DFT results

Task: estimate the DFT-r2SCAN result for germanium substituting for zinc (Ge_Zn) in rock salt ZnO (1 in 16).
Answer: lattice constant a 4.309 Å, mean distance from the doped site to its 6 nearest neighbours 2.249 Å and change in volume per atom 2.328 %

Task: estimate the BEEF-vdW result for CaZn2Al2 (space group Cmme, orthorhombic).
Answer: density of states within about 0.4 eV of the Fermi level 0.346 states/eV per atom

Q: What does WC give for a (001) film of YPt4Ge (about 14 Å thick (on the ordered crystal's own axes), with Lu for the outermost Y)?
A: The density of states within about 0.2 eV of the Fermi level is 0.409 states/eV per atom.

Q: What does PET-OMAD-S (machine-learned potential) give for RuOs2P12 (space group P-1, triclinic)?
A: The formation energy is -0.47 eV per atom.

Q: What does r2SCAN+D3(BJ)+SOC give for neutral yttrium on the aluminum site (Y_Al) (site 2 of 2) in YSc2RhAl3Si2 (space group Amm2, orthorhombic) (36-atom cell, from the pure elements) (remark: doubtful: it includes the strain energy of another functional's geometry)?
A: The formation energy is 2.03 eV.

Q: What does DFT-r2SCAN give for ordered GaP0.5Sb0.5 (space group Cm, monoclinic)?
A: The volume is 24.2 Å³ per atom.

Q: What does DFT-HSE06 give for the (010) surface of MgPb3S3Se (space group Cm, monoclinic) (6.1 Å film)?
A: The surface energy is 0.50 J/m².

Q: What does DFT-r2SCAN give for lead substituting for scandium (Pb_Sc) in a sheet of Sc2Se3 (1 in 14)?
A: The net spin moment of the cell is 1 μB and the largest spin moment on one atom is 0.152 μB.

Q: What does DFT-r2SCAN give for a neutral hydrogen interstitial (H_i) in MnRh6Pt (space group Pmmm, orthorhombic) (32-atom cell, from the pure elements)?
A: The formation energy is 0.10 eV.

Task: estimate the HSE06+D3(BJ) result for Ag substituting for Zn (site 1 of 2) in Zn2In2S5 (space group R3m) (1 in 8) (remark: doubtful).
Answer: net spin moment of the cell 0.000 μB and largest spin moment on one atom 0.000 μB

Q: What does rMS-RPBEl give for tantalum substituting for zirconium (Ta_Zr) in MgZrAuAg (space group F-43m, cubic) (1 in 8) (remark: doubtful: it includes the strain energy of another functional's geometry)?
A: The substitution energy is 1.73 eV.

Q: What does PET-OMat-S (machine-learned potential) give for Ru2CoCuAl4 (space group P4mm, tetragonal) (remark: without LO-TO splitting)?
A: The highest zone-center phonon is 373 cm⁻¹.

Task: estimate the PBEsol+DMFT result for ZrRhIn (space group Amm2, orthorhombic).
Answer: calculated band gap 0.00 eV

Q: What does DFT-HSE06 give for the (010) surface of Na3Sr2CaSb2Bi (space group Amm2) (20.9 Å film)?
A: The electron affinity is 2.03 eV.

Task: estimate the MACE-MPA-0 (machine-learned potential) result for BiSb5Te8 (space group Immm, orthorhombic).
Answer: volume 34.5 Å³ per atom

Q: What does AM05 give for phosphorus substituting for sulfur (P_S) (site 1 of 2) in GaAlS3 (space group R32, rhombohedral) (1 in 24)?
A: The net spin moment of the cell is 0.998 μB and the largest spin moment on one atom is 0.242 μB.